We ran DFT-PBEsol on antimony at the rhodium position in Nb1 Rh1 in P4/mmm (1 in every 16 substituted) (remark: doubtful) and found that its substitution energy is 0.05 eV.
We ran PET-OMat-S (machine-learned potential) on mercury at the silver position in Ag1 Br3 Rb2 in Pnma (1 in every 8 substituted) and found that its substitution energy is 0.74 eV.
We ran MACE-MPA-0 (machine-learned potential) on zirconium at the hafnium position in Be17 Hf2 in R-3m (1 in every 4 substituted) and found that its substitution energy is -0.11 eV.
We ran DFT-PBEsol on indium at the tin position in Ge5 Si2 Sn1 in Pmm2 (1 in every 4 substituted) and found that its substitution energy is 0.49 eV.